AgInGeSe4 (I-4)
functional: HSE06 with spin-orbit coupling
density-of-states mass of the n side's electrons: 0.21 mₑ
theoretical excess of its least direct gap over that gap: 0.00 eV

ordered MgSn0.5Si0.5N2 (I-4)
functional: HSE06 with spin-orbit coupling
density-of-states mass of the n side's electrons: 0.30 mₑ
theoretical excess of its least direct gap over that gap: 0.30 eV

Hg3In2Se6 (R3)
functional: HSE06 with spin-orbit coupling
density-of-states mass of the n side's electrons: 0.13 mₑ
theoretical excess of its least direct gap over that gap: 0.01 eV

Ca3SnH2 (Cmcm)
functional: HSE06 with spin-orbit coupling
density-of-states mass of the n side's electrons: 0.38 mₑ
theoretical excess of its least direct gap over that gap: 0.00 eV

SrSe3 (Aea2)
functional: HSE06 with spin-orbit coupling
density-of-states mass of the n side's electrons: 0.57 mₑ
theoretical excess of its least direct gap over that gap: 0.00 eV

Mg2PtO4 (Imma)
functional: HSE06 with spin-orbit coupling
density-of-states mass of the n side's electrons: 1.16 mₑ
theoretical excess of its least direct gap over that gap: 0.00 eV